{"compound": "gas-phase dissociative electron attachment e⁻ + 1,2,4,5-C6H2F4 → C6H2F3⁻ (SMILES Fc1[c]cc(F)c(F)c1) + F", "system": "parent molecule: 1,2,4,5-tetrafluorobenzene", "method": "PBE0-D3(BJ)//ωB97X-D3(BJ)", "remark": "not checked against measurements", "thermochemical threshold energy at 0 K [eV]": 3.25}
{"compound": "the gas-phase dissociative ionization e⁻ + 2-C5F8 → C2F5 + CF3CC⁺ (rearranged) + 2 e⁻", "system": "parent molecule: octafluoro-2-pentyne", "method": "ωB97M-V//ωB97X-D3(BJ)", "thermochemical threshold energy at 0 K [eV]": 15.14}
{"compound": "reaction RuCl(NH2)(g) + e⁻ → RuCl⁻(g) + NH2(g)", "method": "PBE0-D3(BJ)//ωB97X-D3(BJ)", "remark": "not checked against measurements", "thermochemical threshold energy at 0 K [eV]": 1.73}
{"compound": "the gas-phase dissociative electron attachment e⁻ + 2-C4F8 → CF3CFCF + CF3⁻", "system": "parent molecule: (E)-octafluoro-2-butene", "method": "B2GP-PLYP-D3(BJ)//ωB97X-D3(BJ)", "remark": "not checked against measurements", "thermochemical threshold energy at 0 K [eV]": 2.69}